Task: estimate the r²SCAN ΔSCF on r²SCAN+rVV10 geometries result for a C atom (in C5H7O2; bonded to O and 2 C; one of 2 alike) of reacted acetylacetone (enol) (split into C5H7O2 (on Hf) and H (on O)) on hydroxylated monoclinic HfO2(-111), with 2.3 terminal OH and 2.3 bridging OH per nm² (coverage 0.76 per nm²) (remark: its lab check passed, but had no case like this; other products may be lower; less sure, as electrons probably drifted into a level that the hole pulls down).
Answer: core-level C 1s binding energy (from the vacuum level of the adsorbate-free surface, calibrated to one measured line) 292.25 eV

Task: estimate the HSE06 on r²SCAN geometries result for an interstitial Li impurity in hydrogenated silicon carbonitride dielectric (amorphous SiCN:H, [H] = 21 at.%) (εF = Eg/2, referenced to the VBM) (remark: not checked against measurements; the glass is a bond-switching model; no lower charge was tried; the guest binds to a flaw of the glass in some cells).
Answer: most stable charge state 1 e

Task: estimate the r²SCAN+rVV10 result for the reaction C5H13O2Si* + H2 → C5H14O2Si + H* at a full inhibitor layer of trimethoxy(propyl)silane (bound by Si(nPr)(OMe)3 → SiC5H13O2* + CH3O*; 1.7 per nm²) on clean (100) surface of TiN (slab cell with a surface area of 1.78 nm²).
Answer: lower bound on the transition state's imaginary frequency 1204 cm-1 and zero-point correction to the transition-state energy (relative to the separated reactants) 0.01 eV

Task: estimate the HSE06-D3(BJ)//r²SCAN+rVV10 result for the reaction CH3(g) + H* → CH4(g) (abstraction by a radical) at a surface N adatom on N-adatom 2×2 surface of GaN(0001), covered with H (lateral cell area of 1.05 nm²) (remark: not checked against measurements).
Answer: reaction energy (from the separated reactants to the separated products) 0.21 eV, reaction energy (from the separated reactants to the adsorbed products, before desorption) 0.10 eV and desorption energy of the gaseous product 0.11 eV

Q: What does r²SCAN+rVV10 give for polar orthorhombic Pca2₁ HfO2 with Y on an Hf site paired with a vacant O site at the 180° domain wall on (010) (tetragonal mode flipped at the wall with zero polar-layer shift (local Pbca stacking), total defect charge +1, sites (0, 0, 0) and (-0.25, -0.25, -0.25) of the nonpolar prototype cell, 3-fold O site, areal pair density 1/(53 Å²))?
A: The shortest bond of Y (at its best place at the wall) is 2.22 Å, the Bader charge of Y (at its best place at the wall) is 2.27 e, the shortest bond of Y (in its preferred domain) is 2.23 Å and the Bader charge of Y (in its preferred domain) is 2.27 e.

Task: estimate the r²SCAN+rVV10 result for a free-standing Hf0.5Zr0.5O2 slab (parent phase: polar orthorhombic Pca21, orientation: (011), cation layers: 8) (polarization along the c axis, alternating Hf/Zr layers, OH⁻ added to the positive side and H⁺ to the negative side, 2 of each per 37 Å² surface cell) (remark: not checked against measurements).
Answer: mean bond length of O bound to 3 cations (at the polarization's positive face) 2.12 Å, mean Bader charge of O bound to 3 cations (at the polarization's positive face) -1.30 e, mean bond length of OH bound to 2 cations (at the polarization's positive face) 2.27 Å and mean Bader charge of OH bound to 2 cations (at the polarization's positive face) -0.72 e

Task: estimate the GGA-PBEsol result for vacancy-compensated Ca-doped Pca2₁ Hf0.5Zr0.5O2, Ca on 3.12% of cation sites and vacancies on 1.56% of O sites ((111)-oriented film at -2% biaxial strain, single Zr16Hf15CaO63 special quasirandom structure) (remark: not checked against measurements).
Answer: mean static permittivity (at fixed strain) 23.6, static permittivity normal to the film (at fixed strain) 25.2, mean optical permittivity 5.27, static permittivity along the long axis a (at fixed strain) 20.2, static permittivity along b (at fixed strain) 24.7 and static permittivity along the polar axis c (at fixed strain) 25.8

Task: estimate the r²SCAN result for a freestanding 0.68-nm-thick (110)-oriented thin film of tungsten disilicide (I4/mmm) (3 atomic layers thick, top surface covered by an ordered oxygen overlayer at 5.6 atoms nm⁻²) (remark: not checked against measurements).
Answer: adsorption energy per O atom (against ½ O2, negative if bound, without zero-point energy) -3.25 eV

Q: What does DD-RSH-CAM give for Al_Ge in cristobalite-like germanium diselenide (I-42d)?
A: The distance from the Al atom to its nearest neighbour, Se (charge +1) is 2.29 Å, the displacement of the Al atom from the lattice site (charge +1) is 0.74 Å, the distance from the Al atom to its nearest neighbour, Se (charge -1) is 2.38 Å and the displacement of the Al atom from the lattice site (charge -1) is 0.00 Å.

Q: What does r²SCAN+rVV10 give for one Li atom on free-standing monolayer 1H-WS2 with two neighbouring S vacancies in the upper face (where it lands from below) (remark: this method missed its lab check)?
A: The height above the sheet's mid-plane is -3.07 Å.

Q: What does PBE0-D3(BJ)//ωB97X-D3(BJ) give for the electron-attachment-induced cleavage of vapor-phase CoOI into neutral CoI and the atomic oxygen anion (remark: not checked against measurements)?
A: The thermochemical threshold energy at 0 K is 2.68 eV.

Q: What does r²SCAN+rVV10 give for one Ir atom on free-standing monolayer 1H-WS2 with two S vacancies, one in each face and as close as they can be (where it lands)?
A: The Bader charge of Ir is -0.40 e, the Hirshfeld moment of Ir is 0.79 μB, the net spin moment is 1 μB and the shortest Ir-W distance is 2.54 Å.